Computed values

PBE+D3 run on rhombohedral Bi2Se3 in R-3m finished: calculated band gap = 0.16 eV; vs experiment: band gap 0.27 eV (tetradymite, 298 K)
LDA run on Y₂Bi₃SbO₈Br₂ in I4mm finished: calculated band gap = 0.90 eV